According to optB88-vdW, a (101) slab of IrZr2 (space group I4/mcm) (4.3 Å thick layer) has a surface energy of 1.98 J/m2.

At the GGA-PBE level, a (010) slab of ZnCdMgO3 (space group Cm) (10.0 Å thick layer) (remark: doubtful: it includes the strain energy of another functional's geometry) shows a surface energy of 0.95 J/m2.

According to GGA-PBEsol, a (010) slab of InCd3 (space group Immm) (8.3 Å thick layer) has a surface energy of 0.35 J/m2.

According to GGA-PBEsol, a (100) slab of MoTiSi2 (space group Pmn21) (7.9 Å thick layer) has a surface energy of 2.20 J/m2.

According to GGA-PBEsol, a (110) slab of FeTaSc (space group Fmmm) (6.8 Å thick layer) (remark: doubtful) has a surface energy of 2.39 J/m2.

According to PET-OMAD-S (machine-learned potential), the (0001) surface of hcp Ag (space group P63/mmc) (9.7 Å film) has a surface energy of 0.97 J/m2. In experiments on Ag (Fm-3m), the mean surface energy is 1.14 J/m² (crystal-vapour).

At the LDA level, a (010) slab of ordered Ga0.8Al0.2P (space group Imm2) (9.7 Å thick layer) (remark: doubtful: it includes the strain energy of another functional's geometry) shows a surface energy of 1.03 J/m2.

According to GGA-PBE, the (110) surface of Mn2ZnAl (space group P4/mmm) (7.7 Å film) (remark: doubtful: it includes the strain energy of another functional's geometry) has a surface energy of 1.78 J/m2.

According to GGA-PBEsol, a (10-10) slab of wurtzite CdTe (space group P63mc) (11.8 Å thick layer) (remark: doubtful: it includes the strain energy of another functional's geometry) has a surface energy of 0.23 J/m2.

According to LDA, a (0001) slab of hcp Co (7.9 Å thick layer) (remark: doubtful: it includes the strain energy of another functional's geometry) has a surface energy of 3.49 J/m2. Experiment gives Co (β (HCP), P63/mmc) a mean surface energy of 2.1 J/m².

At the r²SCAN level, a (11-20) slab of AlYO3 (space group R-3c) (5.3 Å thick layer) shows a surface energy of 1.40 J/m2.

At the vdW-DF-cx level, a (100) slab of stishovite (SiO2) (4.2 Å thick layer) (remark: doubtful: it includes the strain energy of another functional's geometry) shows a surface energy of 1.51 J/m2. When SiO2 (amorphous) is measured, the mean surface energy is 0.26 J/m² (siloxane (Si-O-Si) surface).

At the GGA-PBEsol level, a (11-20) slab of CoMn (space group P-6m2) (3.7 Å thick layer) (remark: doubtful) shows a surface energy of 3.67 J/m2.

At the WC level, a (11-20) slab of ferroelectric TaLiO3 (space group R3c) (5.2 Å thick layer) (remark: doubtful: it includes the strain energy of another functional's geometry) shows a surface energy of 1.26 J/m2.

According to SevenNet-l3i5 (machine-learned potential), a (010) slab of NiCrTe2 (space group Imm2) (5.7 Å thick layer) has a surface energy of 0.74 J/m2.

At the rSCAN level, a (11-20) slab of InCuSTe (space group R3m) (8.4 Å thick layer) (remark: doubtful: it includes the strain energy of another functional's geometry) shows a surface energy of 0.27 J/m2.